First-principles data

When crystalline Hf3WN4 on amorphous Al2O3 is calculated with r²SCAN (remark: a learned potential made the glass), the vacuum work function of the electrode cleaved from the insulator is 4.350 eV and the unrelaxed work of separation is 1.078 J m-2.